First-principles data

BiPtAlSe4 [P2_1/m] by r2SCAN+rVV10 => ρ 6.58 g/cm³, formation energy ΔE_cp relative to the most competing phases 176 meV/atom, E_coh per atom 3.79 eV per atom, N(E_F) 0.17 per eV per atom
Sr3WCr2MnCu2 [P-3m1] by r2SCAN => formation enthalpy 0.03 eV per atom
ordered CaMg0.5Zn0.5AsCl [R3m] by HSE06 => formation enthalpy -1.53 eV per atom
cupric molybdate [I4_1md] by r2SCAN+U => ρ 5.69 g/cm³, formation energy ΔE_cp relative to the most competing phases 117 meV/atom
Mg2Ta2O5 [C2/m] by r2SCAN => magnetization M 0.00 Bohr magnetons per atom
V6NiGe [Pm-3] by r2SCAN => atomic volume 12.9 Å³/atom
SbB2CO6 [P-1] by r2SCAN+rVV10 => formation enthalpy -1.89 eV per atom
barium sulphate [P6_222], compare: structure by RPBE against the same structure relaxed again => RPBE energy relative to the lower-energy structure reported for its trial 3 meV/atom